Calculated properties

formula, space group, method, remark, average volume per atom [Å³ per atom]
UNiSb2, "P4/nmm, No. 129", LDA, not the ground state, 20